DFT results

Crystal	Functional	Result
InP containing 4×10¹³ Cd atoms/cm³ and strained by +0.6%	VASP (PBEsol)	binding energy Eb 36.1 meV; r.m.s. radius 2.81 nm
Zn-doped InP (1.1×10¹⁵ cm⁻³) under +0.51% strain	VASP (r2SCAN)	binding energy Eb 39.0 meV; r.m.s. radius 2.60 nm; freeze-out temperature 74.2 K
GaP containing 7×10¹³ Mg atoms/cm³ and strained by +0.42%	VASP (PBEsol)	binding energy Eb 44.6 meV; freeze-out temperature 60.7 K
Si with 1×10¹⁵ cm⁻³ Ga at +0.32% strain	VASP (r2SCAN)	binding energy Eb 43.2 meV; freeze-out temperature 80.1 K
GaAs containing 2.3×10¹³ Ge atoms/cm³ and strained by +0.6%	VASP (PBEsol)	binding energy Eb 20.5 meV; r.m.s. radius 4.52 nm; freeze-out temperature 31.9 K
GaAs containing 1×10¹³ Cd atoms/cm³ and strained by +0.6%	VASP (r2SCAN)	binding energy Eb 23.6 meV; r.m.s. radius 3.99 nm; freeze-out temperature 31.7 K
Si:Al ([Al] = 3×10¹³ cm⁻³, strain ε = +0.55%)	VASP (PBEsol)	binding energy Eb 38.1 meV; r.m.s. radius 2.76 nm; freeze-out temperature 50.0 K
strained Si (ε = +0.35%) with B concentration 1×10¹⁵ cm⁻³	VASP (PBEsol)	binding energy Eb 35.6 meV; r.m.s. radius 2.98 nm; freeze-out temperature 68.9 K
GaP with 1×10¹⁴ cm⁻³ Zn at +0.6% strain	VASP (PBEsol)	binding energy Eb 49.1 meV; r.m.s. radius 2.31 nm; freeze-out temperature 68.6 K
InP with 2×10¹⁶ cm⁻³ Mg at +0.5% strain	VASP (PBEsol)	binding energy Eb 29.3 meV; r.m.s. radius 3.40 nm; freeze-out temperature 95.1 K
Ca-doped InP (1.2×10¹⁵ cm⁻³) under +0.52% strain	VASP (r2SCAN)	binding energy Eb 29.6 meV; r.m.s. radius 3.32 nm; freeze-out temperature 61.0 K
GaAs doped with silicon to a concentration of 1.8×10¹⁴ cm⁻³ at a strain of +0.3%	VASP (PBEsol)	binding energy Eb 22.6 meV; r.m.s. radius 4.32 nm; freeze-out temperature 41.9 K